DFT results

Q: What does r2SCAN give for C1 Mo2 Nb3 Si3(10-10) [P63/mcm]?
A: The work function Φ is 4.78 eV.

Task: estimate the r2SCAN+U+rVV10 result for Cu3 La2 O6(010) [Cmmm].
Answer: work function Φ 6.17 eV

Task: estimate the r2SCAN result for the (010) surface of Co2Ni [Immm].
Answer: work function Φ 4.64 eV

Task: estimate the r2SCAN result for Ge3 Te1 Zr5(001) [Cmcm].
Answer: work function Φ 3.53 eV

Q: What does r2SCAN give for the (0001) surface of CsY2Zr2N5 [R-3m]?
A: The work function Φ is 1.23 eV.

Task: estimate the r2SCAN result for Ca1 Ge4(0001) [P-3m1].
Answer: work function Φ 4.91 eV

Task: estimate the r2SCAN result for Pt4 W1(121) [I4/m].
Answer: work function Φ 5.37 eV

Q: What does r2SCAN give for Al1 Cu1 Ga1(0001) [R-3m]?
A: The work function Φ is 4.52 eV.